Calculated properties

Crystal  Symmetry  Theory  Result
Hf1 Nb2 P1  I-4, no. 82  DFT-r2SCAN  crystal density 9.52 g/cm^3; ΔE vs. competing phases 93 meV per atom; N(E_F) 0.67 per eV per atom
Al1 Cu1 Hg2 S4  I-42m, no. 121  r2SCAN+rVV10  crystal density 5.97 g/cm^3; ΔE vs. competing phases 36 meV per atom; atomization energy per atom 3.27 eV/atom
Ba2 F10 Zn3  C2/m, no. 12  r2SCAN+rVV10  crystal density 5.47 g/cm^3; ΔE vs. competing phases -2 meV per atom; atomization energy per atom 4.52 eV/atom
Hg3 S2 Se1  Cc, no. 9  DFT-r2SCAN  crystal density 7.60 g/cm^3; ΔE vs. competing phases 26 meV per atom; atomization energy per atom 1.85 eV/atom
Ag1 Cd2 In1 S4  Pmn21, no. 31  r2SCAN+rVV10  crystal density 4.84 g/cm^3; ΔE vs. competing phases 4 meV per atom; atomization energy per atom 3.27 eV/atom
Cu2 Ni7  P-31m, no. 162  DFT-r2SCAN  crystal density 9.28 g/cm^3; ΔE vs. competing phases 39 meV per atom; atomization energy per atom 4.45 eV/atom; N(E_F) 1.10 per eV per atom
MgCd3S4  P-43m  r2SCAN+rVV10  crystal density 4.18 g/cm^3; ΔE vs. competing phases 17 meV per atom; atomization energy per atom 3.25 eV/atom
ZnNi4O5  C2/m  DFT-r2SCAN  crystal density 6.89 g/cm^3; ΔE vs. competing phases 29 meV per atom; atomization energy per atom 4.66 eV/atom